Computed values

r²SCAN predicts that BaCdZn (space group Pnma) has a V/N of 28.8 Å³ per atom.
GGA-PBE gives Sr2ScPaO6 (space group P21/c) a calculated electronic band gap of 3.43 eV.
r²SCAN gives Ca3Fe(SO4)4 (space group Pmm2) (remark: the magnetic order is undecided) a maximum local magnetic moment of 3.59 Bohr magnetons and a Js of 0.16 T.
r2SCAN+rVV10 predicts that K2BaSrSb2 (space group P-6m2) has a calculated electronic band gap of 0.75 eV.